According to ωB97X-D3(BJ), gaseous BF3(py)⁺ (doublet, in loosely held pieces, cation of: trifluoro(pyridine)boron) has a minimum B-F distance of 1.302 Å and a r(B-N) of 3.389 Å.